DFT results

crystal  case  method  remark  infrared intensity I_⊥ (per cell, field perpendicular to the surface plane) [km/mol]
low-cristobalite SiO2(101) (single-silanol coverage: 4.9 nm⁻²)  band of the rock of SiH3 bonded to O (2 modes per cell) at the reacting site before the step O-SiH3* + H2O → O-SiH2(OH)* + H2 (earlier: SiH3(NiPr2) binds at O-H and loses NiPr2 as HNiPr2), 1.6 nm² cell  rev-vdW-DF2  not checked against measurements  5.6
Si(100)-2×1 saturated with one OH and one H per dimer (OH groups aligned on one side of the row)  band of the Si-O stretch of OH bonded to Si (one mode per cell) at the reacting site before the step O-H* + SiMe3(NMe2) → O-SiMe3* + HNMe2, 1.2 nm² cell  r2SCAN+rVV10  not checked against measurements; this method's intensities are noisy on Si and Ge, and weak ones by twofold or more  68
AlN(10-10) surface with each top-layer Al capped by one NH2 and each top-layer N by one H  band of the bend of NH bonded to Al and Hf (mixed with the rock of NH2 bonded to Al; the lower in wavenumber of 2 such; one mode per cell) at the reacting site after the step N-H* + Hf(NEtMe)4 → N-Hf(NEtMe)3* + HNEtMe, 0.9 nm² cell  r2SCAN+rVV10  not checked against measurements; noisy force constants; the product may have lower forms  5.0
β-phase Si3N4 (0001) surface with areal densities of 6.0 NH2/nm² and 6.0 NH/nm²  band of the symmetric N-H stretch of weakly hydrogen-bonded NH2 bonded to Si (4 modes per cell) at the reacting site after the step N-H* + MoF6 → N-MoF5* + HF, 1.5 nm² cell  rev-vdW-DF2  not checked against measurements; the product may have lower forms  27
hydroxylated m-HfO2(-111) (2.3 terminal OH and 2.3 μ-OH per nm²)  band of the skeletal bend at W bonded to five F and two O (mixed with the Hf-F stretch of F bonded to Hf and W; the highest in wavenumber of 3 such; one mode per cell) at the reacting site after the step O-H* + WF6 → O-WF5* + HF, 1.3 nm² cell  rev-vdW-DF2  not checked against measurements; the product may have lower forms  19